DFT results

Q: What does r2SCAN+U give for Ba2Fe2As4O11 [I4/mcm]?
A: The net magnetization is 0.00 μ_B/atom.

Q: What does r2SCAN+U give for barium manganese molybdenum oxide (BaMnMo2O8) [R-3, rhombohedral]?
A: The net magnetization is 0.00 μ_B/atom.

Task: estimate the r2SCAN+rVV10 result for cerium actinium sulfide (CeAcS3) [Pnma, orthorhombic].
Answer: net magnetization 0.00 μ_B/atom

Q: What does r2SCAN+U give for potassium plutonium oxide (K4PuO5) [P-1, triclinic]?
A: The net magnetization is 0.20 μ_B/atom.

Task: estimate the r2SCAN result for Mn2CoAl3 [P4/mmm].
Answer: net magnetization 0.00 μ_B/atom

Task: estimate the r2SCAN result for Hf2CoB2 [P4/mbm].
Answer: net magnetization 0.26 μ_B/atom

Q: What does r2SCAN give for intermetallic ScZr4Pd5 [P4/mmm, tetragonal]?
A: The net magnetization is 0.00 μ_B/atom.

Task: estimate the r2SCAN result for potassium copper fluoride (K3CuF7) [P4/mbm, tetragonal].
Answer: net magnetization 0.01 μ_B/atom

Q: What does r2SCAN+rVV10 give for Tl2MgUSe4 [P2/m]?
A: The net magnetization is 0.00 μ_B/atom.

Task: estimate the r2SCAN result for sodium americium tantalum phosphide (Na5AmTaP4) [Cc, monoclinic].
Answer: net magnetization 0.64 μ_B/atom

Q: What does r2SCAN give for intermetallic La4FeSn8 [Pmm2, orthorhombic]?
A: The net magnetization is 0.00 μ_B/atom.

Task: estimate the r2SCAN result for intermetallic TiCuAl [Cmcm, orthorhombic].
Answer: net magnetization 0.10 μ_B/atom

Q: What does r2SCAN give for magnesium vanadium boride (MgVB4) [P6/mmm, hexagonal]?
A: The net magnetization is 0.00 μ_B/atom.

Task: estimate the r2SCAN+U result for KFe(SO4)F [C2/c, monoclinic].
Answer: net magnetization 0.00 μ_B/atom

Task: estimate the r2SCAN result for intermetallic ScTaNi2Pt4 [Pmm2, orthorhombic].
Answer: net magnetization 0.00 μ_B/atom

Q: What does r2SCAN+U give for potassium indium plutonium chloride (KInPu2Cl8) [P2/m, monoclinic]?
A: The net magnetization is 0.00 μ_B/atom.

Q: What does r2SCAN+U+rVV10 give for thallium cadmium iron chloride (TlCdFeCl5) [C2/c, monoclinic]?
A: The net magnetization is 0.00 μ_B/atom.

Q: What does r2SCAN+U give for cesium gadolinium nickel oxide (CsGdNiO3) [Cmcm, orthorhombic]?
A: The net magnetization is 0.00 μ_B/atom.

Task: estimate the r2SCAN result for barium platinum arsenide (Ba8PtAs2) [C2/m, monoclinic].
Answer: net magnetization 0.13 μ_B/atom

Task: estimate the r2SCAN result for intermetallic La3RhSn [Amm2, orthorhombic].
Answer: net magnetization 0.05 μ_B/atom

Q: What does r2SCAN+U give for Li2V3SbO8 [R-3m, rhombohedral]?
A: The net magnetization is 0.00 μ_B/atom.

Q: What does r2SCAN+rVV10 give for barium gadolinium selenide (BaGd2Se4) [Pnma, orthorhombic]?
A: The net magnetization is 0.50 μ_B/atom.

Task: estimate the r2SCAN result for potassium gadolinium beryllium sulfide (KGdBeS3) [Cmcm, orthorhombic].
Answer: net magnetization 0.00 μ_B/atom

Q: What does r2SCAN give for YbRh2 [Fd-3m]?
A: The net magnetization is 0.00 μ_B/atom.

Q: What does r2SCAN give for intermetallic Sc2MnFe2 [Pmmn, orthorhombic]?
A: The net magnetization is 0.00 μ_B/atom.

Q: What does r2SCAN give for iron nickel indium nitride (FeNi2InN) [P4/mmm, tetragonal]?
A: The net magnetization is 0.45 μ_B/atom.

Q: What does r2SCAN give for Na3Eu(PO4)2 [C2/m]?
A: The net magnetization is 0.00 μ_B/atom.

Q: What does r2SCAN+U give for sodium calcium cobalt oxide (Na2CaCoO4) [I-4, tetragonal]?
A: The net magnetization is 0.00 μ_B/atom.

Q: What does r2SCAN+U+rVV10 give for InTi2Br8 [C2/m]?
A: The net magnetization is 0.00 μ_B/atom.

Task: estimate the r2SCAN result for barium nickel ruthenium phosphide (BaNiRuP2) [I-4m2, tetragonal].
Answer: net magnetization 0.10 μ_B/atom

Task: estimate the r2SCAN+U result for barium iron aluminum fluoride (Ba2Fe2AlF11) [P3_2, trigonal].
Answer: net magnetization 0.17 μ_B/atom

Q: What does r2SCAN+rVV10 give for rubidium scandium bromide (RbSc2Br6) [C2/m, monoclinic]?
A: The net magnetization is 0.00 μ_B/atom.